A Ta substitutional on Ga in zincblende GaAs (F-43m) (charge +1, spin 1/2, about D2d symmetry, nucleus: As with 4 Ga at 2.45 to 2.46 Å, 4.7 Å from the atom with the most spin, mean of 8 alike) was studied in HSE (remark: the isotropic part lacks core polarization; in a test radical the isotropic part was over 25% off the all-electron value), where its isotropic ⁷⁵As hyperfine coupling a equals 1.83 MHz and its axial ⁷⁵As hyperfine coupling b (A∥ = a + 2b) equals 0.56 MHz.